First-principles data

PBEsol predicts that Ca$_2$OSe (P4/nmm) has an enthalpy of formation of -2.46 eV atom⁻¹. r²SCAN+rVV10 gives Hf$_2$TaS$_2$Se$_4$ (P3m1) (remark: doubtful: it includes the strain energy of another functional's geometry) an enthalpy of formation of -1.41 eV atom⁻¹. optPBE-vdW predicts that VAu2Ag6 (C2/m) (remark: not the ground state; doubtful: it includes the strain energy of another functional's geometry) has an enthalpy of formation of 0.09 eV atom⁻¹. LDA predicts that PdSiS (Pca2$_1$) (remark: doubtful: it includes the strain energy of another functional's geometry) has an enthalpy of formation of -0.67 eV atom⁻¹. PBEsol gives Nb$_2$Ru$_3$ (I4/mmm) an enthalpy of formation of -0.10 eV atom⁻¹. PBEsol predicts that cesium nickel tribromide (P6$_3$/mmc) has an enthalpy of formation of -1.10 eV atom⁻¹. r²SCAN predicts that AuGaSe$_2$ (P$\bar{4}$m2) has an enthalpy of formation of -0.35 eV atom⁻¹. vdW-DF-C09 gives VOI (P2/c) (remark: doubtful: it includes the strain energy of another functional's geometry) an enthalpy of formation of -1.87 eV atom⁻¹. PBEsol predicts that HgMn2Zn2STe4 (P1) has an enthalpy of formation of -0.22 eV atom⁻¹. r²SCAN predicts that cesium lead tribromide (Amm2) (remark: doubtful: it includes the strain energy of another functional's geometry) has an enthalpy of formation of -1.61 eV atom⁻¹. PBEsol predicts that Lu$_4$Pd$_5$In (P4/mmm) has an enthalpy of formation of -0.83 eV atom⁻¹. rev-vdW-DF2 predicts that HfW$_2$N$_3$ (P2$_1$/m) (remark: doubtful: it includes the strain energy of another functional's geometry) has an enthalpy of formation of -0.74 eV atom⁻¹. PBEsol gives ordered Mg$_{0.5}$Cd$_{0.25}$Zn$_{0.25}$Te (Pm) an enthalpy of formation of -0.59 eV atom⁻¹. PBEsol gives FeCo$_3$Ru$_4$Ni$_6$ (Pm) an enthalpy of formation of 0.13 eV atom⁻¹. PET-OMat-S (machine-learned potential) predicts that Fe$_2$NiSi (P4/mmm) has an enthalpy of formation of -0.31 eV atom⁻¹. PBEsol predicts that LaZrPd$_6$ (P4/mmm) has an enthalpy of formation of -0.82 eV atom⁻¹.